DFT results

| formula | symmetry | method | mean atomic volume [Å³/atom] |
|---|---|---|---|
| Li2SiSSe2 | Imm2, orthorhombic | hybrid DFT (HSE06) | 21.3 |